MACE-MPA-0+D3(BJ) (machine-learned potential) gives HfSiC2 (P3m1) an energy of formation of -0.08 eV/atom.
r²SCAN+rVV10 predicts that a 2D sheet of rhombohedral bismuth(III) selenide (No. 166) (1 layer) (remark: doubtful: it includes the strain energy of another functional's geometry) has an energy of formation of -0.39 eV/atom.
PET-OMat-S (machine-learned potential) gives Cs₄BrCl₃ (No. 229) an energy of formation of -2.02 eV/atom.
PBE gives cubic CoSe2 (Pa-3) an energy of formation of -0.28 eV/atom. Experiment gives it a formation enthalpy of -0.32 eV/atom (298.15 K, from cell measurements at 343 to 431 K, electrochemical cell).
PET-OMat-S (machine-learned potential) gives a 2D sheet of Sn₂Si₂S₂TeSe₅ an energy of formation of -0.27 eV/atom.
PBEsol predicts that KMo2AgC2 (P-6m2) has an energy of formation of 0.52 eV/atom.
r²SCAN predicts that Nb₃TiO₈ (No. 65) has an energy of formation of -2.90 eV/atom.
PBEsol gives HfCoGa (P-62m) an energy of formation of -0.59 eV/atom.